Computed values

At the r2SCAN shifted to the HSE06 gap level, K2Ba(NO2)4 (space group C2/m) shows a n(589 nm, E ⊥ ab) of 1.56, an a-axis refractive index at 589 nm of 1.59 and a real part of the refractive index for E ∥ b at 589 nm of 1.78.
According to r2SCAN shifted to the HSE06 gap, TiO2 (titanium dioxide) (space group Pbcn) has an a-axis refractive index at 589 nm of 2.53, a real part of the refractive index for E ∥ b at 589 nm of 2.50 and a refractive index nc at 589 nm of 2.61. Measurements on TiO2 (phase not stated) find a refractive index of 2.71 (single crystal, at 1530 nm, along c). Measurements on TiO2 (rutile, P42/mnm) find a refractive index of 2.5 (at 1000 nm, in the basal plane).
At the r2SCAN shifted to the HSE06 gap level, Pr2Cu2O2TeSe (space group P4mm) shows a refractive index at 589 nm (E ⊥ c) of 2.98 and a refractive index nc at 589 nm of 2.82.
According to r2SCAN+rVV10 shifted to the HSE06 gap, LiHgNpCl6 (space group P312) has a refractive index at 589 nm (E ⊥ c) of 2.56 and a refractive index nc at 589 nm of 2.72.